Computed values

| crystal | symmetry | system | method | remark | result |
|---|---|---|---|---|---|
| nickel disilicide | - | A-type step on the (111) surface, unreconstructed fluorite lattice, single-height step modelled by a stepped (223) surface, terraces 15.4 Å across capped by a whole Si-Ni-Si triple layer, third most favourable edge in PBEsol with chemical potentials halfway between their limits, 4-coordinate Ni as the most undercoordinated atom, 1 Si atom missing per repeat compared with the bulk and terraces | DFT-PBEsol | the same calculation in r2SCAN+rVV10 missed its lab check | step-edge formation energy per repeat (Δμ at the centre of the window between the elemental limits) 1063 meV; step energy per unit length at chemical potentials midway between the pure-element limits 278.9 meV/Å; E$_{step}$ per period (Ni-rich, μ_Ni = μ of pure Ni) 725 meV; E$_{step}$ per period (Si-rich, μ_Si = μ of pure Si) 1401 meV |
| tungsten disilicide | - | step running along the [3$\bar{3}$1] direction on the (110) facet, C11b structure, unreconstructed, one layer high, from the vicinal (4 3 -3) surface with terraces 7.9 Å wide | r2SCAN+rVV10 on rescaled PBEsol geometries | this method missed its lab check | step formation energy E$_{step}$ per unit cell along the step 1057 meV; step formation energy β per unit length 134.7 meV/Å |
| molybdenum disilicide | - | step running along the [1$\bar{1}$0] direction on the (110) facet, C11b structure, unreconstructed, one layer high, from the vicinal (1 1 -1) surface with terraces 7.8 Å wide, second lowest-energy edge termination in PBEsol at midway chemical potentials, whose least coordinated atom is Si with 5 neighbours, stoichiometric | RPBE on rescaled PBEsol geometries | the same calculation in r2SCAN+rVV10 missed its lab check | step formation energy E$_{step}$ per unit cell along the step 548 meV; step formation energy β per unit length 120.0 meV/Å |
| aluminum | Fm$\bar{3}$m | A-type step on the (111) surface, vicinal model: unreconstructed (557), single-height steps, terrace width = 13.9 Å | DFT-PBEsol | the same calculation in r2SCAN+rVV10 missed its lab check | step formation energy E$_{step}$ per unit cell along the step 250 meV; step formation energy β per unit length 88.0 meV/Å |
| cobalt | P6$_3$/mmc | non-close-packed step running along [1$\bar{1}$00] on the (0001) surface, average of the two alternating single-layer steps on the unreconstructed stepped (1 1 $\bar{2}$ 10) surface with 6.1 Å wide terraces | LDA on rescaled PBEsol geometries | the same calculation in r2SCAN+rVV10 missed its lab check | step formation energy E$_{step}$ per unit cell along the step 970 meV; step formation energy β per unit length 230.4 meV/Å |
| Ru | P63/mmc | step along [-12-10] on the (10-10) surface, unreconstructed, terrace ending in a close pair of planes, one layer high, from the vicinal (40-41) surface with terraces 16.9 Å wide, lowest-energy edge termination in PBEsol, whose least coordinated atom is Ru with 8 neighbours | r2SCAN+rVV10 on rescaled PBEsol geometries | this method missed its lab check; run without spin, though a magnetic state lies lower | step formation energy E$_{step}$ per unit cell along the step 286 meV; step formation energy β per unit length 106.1 meV/Å |
| rhodium metal | Fm$\bar{3}$m | A-type step on the (111) surface, vicinal model: unreconstructed (557), single-height steps, terrace width = 13.1 Å | DFT-PBEsol | the same calculation in r2SCAN+rVV10 missed its lab check | step formation energy E$_{step}$ per unit cell along the step 565 meV; step formation energy β per unit length 211.8 meV/Å |
| NiAl | Pm-3m | step along [011] on the Al-ended (100) surface, unreconstructed, one layer high, from the vicinal (3 -1 1) surface with terraces 6.1 Å wide, second lowest-energy edge termination in PBEsol at midway chemical potentials, whose least coordinated atom is Al with 6 neighbours, stoichiometric | LDA on rescaled PBEsol geometries | the same calculation in r2SCAN+rVV10 missed its lab check | step formation energy E$_{step}$ per unit cell along the step 460 meV; step formation energy β per unit length 114.5 meV/Å |
| molybdenum | Im$\bar{3}$m | step running along [01$\bar{1}$] that results from misorientation towards (111) on the (211) surface, vicinal model: unreconstructed (533), single-height steps, terrace width = 14.4 Å | DFT-PBEsol | the same calculation in r2SCAN+rVV10 missed its lab check; not converged with the slab's thickness or the k-mesh; depends on the convention for the terraces' area, here their perpendicular projection | step formation energy E$_{step}$ per unit cell along the step 339 meV; step formation energy β per unit length 76.7 meV/Å |
| copper | Fm$\bar{3}$m | step running along the [1$\bar{1}$0] direction on the (110) facet, vicinal model: unreconstructed (7 7 $\bar{1}$), single-height steps, terrace width = 12.5 Å | r2SCAN+rVV10 on rescaled PBEsol geometries | this method missed its lab check; not converged with the slab's thickness or the k-mesh | step formation energy E$_{step}$ per unit cell along the step 16 meV; step formation energy β per unit length 6.4 meV/Å |
| tungsten | Im$\bar{3}$m | step running along the [1$\bar{1}$0] direction on the (110) facet, vicinal model: unreconstructed (3 3 $\bar{2}$), single-height steps, terrace width = 4.7 Å | r2SCAN+rVV10 on rescaled PBEsol geometries | this method missed its lab check | step formation energy E$_{step}$ per unit cell along the step 1082 meV; step formation energy β per unit length 241.6 meV/Å |
| ruthenium aluminide | Pm$\bar{3}$m | step along [011] on the Al-terminated (100) surface, unreconstructed, one layer high, from the vicinal (3 -1 1) surface with terraces 6.3 Å wide, second lowest-energy edge termination in PBEsol at midway chemical potentials, whose least coordinated atom is Al with 4 neighbours, with 1 more Al atom per period than the crystal and its terraces would have | LDA on rescaled PBEsol geometries | the same calculation in r2SCAN+rVV10 missed its lab check | step-edge formation energy per repeat (Δμ at the centre of the window between the elemental limits) 1887 meV; step energy per unit length at chemical potentials midway between the pure-element limits 450.5 meV/Å; E$_{step}$ per period (Ru-rich, μ_Ru = μ of pure Ru) 2515 meV; E$_{step}$ per period (Al-rich, μ_Al = μ of pure Al) 1259 meV |